{"formula": "O vacancy with added H and F near the interface of HfO2/SiO2 on Si(001)", "case": "0.1 Å inside the amorphous SiO₂ layer from interface 1, the top (001) Si face", "xc": "HISS", "remark": "one site in one model; shallow levels aren't counted", "stable defect charge state q from VBM to CBM of Si [e]": 0.00}